Simulation summary

[HSE03] SnTa₄C₂P, (11-20) slab, film thickness ~8 Å, plane indexed on the ordered lattice: WF = 4.2 eV
[DFT (PBEsol)] (110)-oriented cubic GaCuHfSc surface in F-43m, 4.6 Å thin film: mean density of states in a window of roughly ±0.2 eV centred on E_F = 1.421 states/eV per atom, largest on-site spin moment = 0.000 μ_B
[r2SCAN meta-GGA] Mg4CdZn3O8 in P1, neutral Zn vacancy (site 2 of 3), 32-atom cell, from the pure elements: formation enthalpy = 6.1 eV
[HSE06 hybrid DFT] (110)-oriented monoclinic Zr₃Sr₂O₈ surface in C2/m, 16.9 Å thin film: valence band maximum below the vacuum level = 6.6 eV
[r2SCAN+SOC] rhombohedral Pd₂V₂C in R-3m: mean density of states in a window of roughly ±0.4 eV centred on E_F = 0.856 states/eV per atom
[DFT (PBEsol)] orthorhombic Pt₂MoSi₂Ge in Pmc2₁ (remark: without LO-TO splitting): highest phonon wavenumber at q = 0 (without LO–TO splitting) = 411 cm^-1
[HSE06 hybrid DFT] cubic Ru₃HfC in Pm-3m, neutral Hf antisite on the Ru site (Hf_{Ru}), 40-atom cell, chemical potentials of the pure elements (remark: doubtful: it includes the strain energy of another functional's geometry): formation enthalpy = 1.5 eV
[HSE06 hybrid DFT] LaAu2, (110) film, about 8 Å thick, with Pt for the outermost Au: WF = 3.5 eV
[r2SCAN meta-GGA] orthorhombic ordered MgGa₂Sn₀.₅Ge₀.₅N₄ in Amm2: m_e* = 0.17 m_e
[PET-OMAD-S (machine-learned potential)] monoclinic NiCo₂FeB₄ in Pm, B-site Ga (Ga_{B}) (site 3 of 4), 1/16 substitution: ΔE_sub = 2.7 eV
[r2SCAN+D4] vacancy-ordered double perovskite Rb2TeI6 in P4/mnc, neutral I vacancy (3-fold site), 36-atom cell, from the pure elements: formation enthalpy = 1.4 eV
[PET-OMAD-S (machine-learned potential)] monoclinic Sn₂GeC in C2/m: volume = 22 Å³ per atom
[DFT (PBEsol)] trigonal Sn₂Sc₆O in P-3m1: E_f = -1.1 eV/atom
[HSE06 hybrid DFT] (110)-oriented tetragonal IrMnHf₂ surface in P4/mmm, 9.0 Å thin film: WF = 4.2 eV
[r2SCAN+SOC] Ba2AuSn3 in Fmmm, Pt substituting for Au, 1 in 4: mean density of states in a window of roughly ±0.4 eV centred on E_F = 0.384 states/eV per atom
[HSE06 hybrid DFT] TaNb4CN4 in I4mm, (110) surface, 6.6 Å film: mean density of states in a window of roughly ±0.2 eV centred on E_F = 0.360 states/eV per atom